Simulation summary

DD-RSH-CAM with spin-orbit coupling run on LiLaO2 in P2_1/c, No. 14 finished: calculated smallest vertical gap relative to the band gap Eg, both from DD-RSH-CAM = 0.28 eV
DD-RSH-CAM with spin-orbit coupling run on Cs2SiP2 in Ibam, No. 72 finished: calculated smallest vertical gap relative to the band gap Eg, both from DD-RSH-CAM = 0.37 eV